Computed values

| Crystal | Space group | Case | Method | Remark | Result |
|---|---|---|---|---|---|
| interstitially incorporated Mo in amorphous TeO2 | - | defect charge +6, energetically preferred site of each cell, arithmetic mean over cells | r²SCAN | a learned potential made the glass | Mo Bader charge 2.83 e; total magnetisation 0.0 μ_B |
| interstitially incorporated Mo in amorphous Ge2As3Se5 | - | defect charge +2, energetically preferred site of each cell, arithmetic mean over cells | r²SCAN | a learned potential made the glass; the guest binds to a flaw of the glass in some cells | Mo Bader charge 1.13 e; total magnetisation 2 μ_B |
| Mo(110), with half a layer of O in threefold hollows (2×1) | - | surface Mo atom (bonded to H, 2 O and 10 Mo; 1.1 Å below the adsorbate-free surface's top heavy atom) beside reacted SiH2(NHtBu)2 (split into C8H21N2Si (on O) and H (on Mo)), coverage 0.55 per nm² | r²SCAN on r²SCAN+rVV10 geometries | other products may be lower | atoms-in-molecules (AIM) charge on Mo in the ground state 0.62 e; Bader charge on core-ionised Mo, counting the hole's positive charge 0.17 e |
| an extra Mo atom in amorphous Sc2O3 | - | charge +4, mean over cells | r²SCAN | a learned potential made the glass | Bader charge of Mo at the start of migration 2.27 e; total magnetic moment in the initial state of migration 2 μ_B; nearest-neighbour distance of Mo in the initial state of migration 1.99 Å; network deformation energy of the glass in the initial configuration of the diffusion hop 8.04 eV |
| Au | Fm-3m | vacancy-assisted molybdenum migration, Au-site substitutional–vacancy pair, vacancy also on the Au site | r²SCAN | - | molybdenum Bader net charge in the minimum-energy state 1.10 e; magnetic moment of the molybdenum atom in the minimum-energy configuration 2.44 μ_B; relaxation volume in the lowest-energy state -6.3 Å3; nearest molybdenum-gold separation in the lowest-energy state 2.87 Å |
| interstitially incorporated Mo in amorphous TiSi2O6 | - | charge state q = 0, arithmetic mean over cells | r²SCAN | a learned potential made the glass; charge or spin leaves the guest in some cells; an electronic state is unsure | Bader charge of Mo at the transition state of migration 1.11 e; net spin moment at the transition state of migration 2 μ_B; distance from Mo to its nearest atom at the transition state of migration 1.98 Å; E_strain of the glass (transition state of migration) 3.67 eV |
| hydroxylated bixbyite In2O3(111), with 3.4 bridging OH per nm² | - | Mo atom (in F5Mo; bonded to 5 F, and to O of the surface) of reacted MoF6 (split into F5MoO (with O from the slab, on In) and F (on In)), coverage 0.56 per nm² | r²SCAN on r²SCAN+rVV10 geometries | other products may be lower; less sure, as electrons probably drifted into a level that the hole pulls down | Bader charge on core-ionised Mo, counting the hole's positive charge 2.67 e; core-hole-induced increase in the adsorbate's Bader electron count (overestimates CT) 1.04 |
| pristine Ta(110) | - | Mo atom (bonded to 6 C, and to 2 Ta of the surface) of intact adsorbed Mo(CO)6, θ = 0.81 nm⁻² | r²SCAN on r²SCAN+rVV10 geometries | - | atoms-in-molecules (AIM) charge on Mo in the ground state 1.24 e; Bader charge on core-ionised Mo, counting the hole's positive charge 0.85 e; core-hole-induced increase in the adsorbate's Bader electron count (overestimates CT) 0.99 |
| TaN | P-62m | Mo_i migration | r²SCAN | - | molybdenum Bader net charge in the minimum-energy state -0.18 e; magnetic moment of the molybdenum atom in the minimum-energy configuration 0 μ_B; relaxation volume in the lowest-energy state 21.4 Å3; nearest molybdenum-nitrogen separation in the lowest-energy state 2.17 Å; nearest molybdenum-tantalum separation in the lowest-energy state 2.32 Å |
| RhSi | Pnma | Mo_i migration, lattice constants ordered as b < a < c | r²SCAN | - | molybdenum Bader net charge in the minimum-energy state 0.50 e; magnetic moment of the molybdenum atom in the minimum-energy configuration 0.68 μ_B; relaxation volume in the lowest-energy state 23.1 Å3; nearest molybdenum-silicon separation in the lowest-energy state 2.46 Å; nearest molybdenum-rhodium separation in the lowest-energy state 2.61 Å |
| RuSi | Pm-3m | Mo_i migration | r²SCAN | - | molybdenum Bader net charge in the minimum-energy state 0.08 e; magnetic moment of the molybdenum atom in the minimum-energy configuration 0 μ_B; relaxation volume in the lowest-energy state 29.5 Å3; nearest molybdenum-silicon separation in the lowest-energy state 2.51 Å; nearest molybdenum-ruthenium separation in the lowest-energy state 2.97 Å |